Computed values

- bare Ru(0001), reaction CF3COOH → O2CCF3* + H*, 1.01 nm² cell: RPBE//r2SCAN+rVV10 (remark: not checked against measurements) reaction energy to the adsorbed products relative to the separated reactants (annealed surface) -1.01 eV
- conversion of C<sub>6</sub>H<sub>6</sub>* and O* to OH* and cyclic CCHCHCHCHCH* on molybdenum (110): r2SCAN+rVV10//rev-vdW-DF2 (remark: not checked against measurements) ΔE of reaction with adsorbates at infinite separation 1.23 eV